Simulation summary

- Tm6AgTe2 (space group P-62m): r²SCAN (remark: 4f moments left out) magnetization M 0.00 Bohr magnetons per atom
- Pd2Cd3In2 (space group Ibam): r²SCAN magnetization M 0.00 Bohr magnetons per atom
- Nb5GaAs2 (space group I4/mcm): r²SCAN magnetization M 0.00 Bohr magnetons per atom
- Ba9Pd6O2 (space group R-3): r²SCAN magnetization M 0.00 Bohr magnetons per atom